{"formula": "CoSi2 (cobalt silicide)", "sg": "Fm-3m", "case": "Os solute, chemical-potential range limited by precipitation of the pure elements or by vacancies forming spontaneously, without other compounds as competing phases", "xc": "RPBE on r2SCAN geometries", "remark": "the same calculation in r2SCAN missed its lab check; this route is in doubt", "equilibrium activation energy of diffusion by Co vacancies, from its most stable site (Co-rich) [eV]": 4.85, "equilibrium activation energy of diffusion by Co vacancies, from its most stable site (Si-rich) [eV]": 2.69}